First-principles data

Ga<sub>2</sub>Si<sub>2</sub>O<sub>7</sub> (P2<sub>1</sub>/c) was studied in PBEsol, where its B<sub>0</sub> equals 121 GPa.

La<sub>3</sub>CoGa<sub>3</sub>Ge<sub>2</sub> (P-62m) was studied in MACE-MPA-0 (machine-learned potential), where its B<sub>0</sub> equals 63 GPa.